PBEsol on HSE06 geometries run on diamond cubic Si (Fd-3m), substitutional iron impurity, charge -1, spin 5/2, about Td symmetry, nucleus: Si with 4 Si at 2.34 to 2.36 Å, 3.86 Å from the atom with the most spin, mean of 12 alike (remark: not a gapped ground state in this method; the isotropic part lacks core polarization) finished: isotropic hyperfine interaction with the ²⁹Si nucleus = -4.80 MHz, silicon-29 dipolar hyperfine coupling constant (A∥ − A_iso)/2 = -0.81 MHz